When ordered Ba0.5Sr0.5O in I4_1/amd is calculated with a calculation of effective masses (r2SCAN on HSE06's structure, without spin-orbit coupling), the depth of the highest opposite-spin valence state below the valence band maximum is 0.00 eV.

When Ag4P2S7 in C2/c is calculated with a calculation of effective masses (r2SCAN on HSE06's structure, without spin-orbit coupling), the depth of the highest opposite-spin valence state below the valence band maximum is 0.00 eV.

When GaPSe3 in R-3 is calculated with a calculation of effective masses (r2SCAN on HSE06+D3's structure, without spin-orbit coupling), the depth of the highest opposite-spin valence state below the valence band maximum is 0.00 eV.

We ran a calculation of effective masses (r2SCAN on HSE06's structure, without spin-orbit coupling) on CdGeO3 ilmenite in R-3 and found that its depth of the highest opposite-spin valence state below the valence band maximum is 0.00 eV.

We ran a calculation of effective masses (r2SCAN on HSE06's structure, without spin-orbit coupling) on Li5AlS4 in P2_1/m and found that its depth of the highest opposite-spin valence state below the valence band maximum is 0.00 eV.

We ran a calculation of effective masses (r2SCAN on HSE06's structure, without spin-orbit coupling) on PbGeTeO6 in P312 and found that its depth of the highest opposite-spin valence state below the valence band maximum is 0.00 eV.

We ran r2SCAN+D4 on HgIBr in P42mc and found that its depth of the highest opposite-spin valence state below the valence band maximum is 0.00 eV.